Calculated properties

compound, system, functional, remark, "Ga 2p3/2 core ionization energy (vacuum-level reference, calibrated using one measured peak) [eV]"
a-InGaZnO4 with OH coverage of 6.9 nm⁻², surface Ga atom (bonded to 4 O; 2.0 Å below the surface's top heavy atom; one of 2 alike), HSE06 ΔSCF on r²SCAN+rVV10 geometries, "its lab check passed, but had no case like this; one small patch, and a learned potential made the glass; the surface is metastable, as it has a lower form; its calibration, in a metal, may not carry over", 1122.03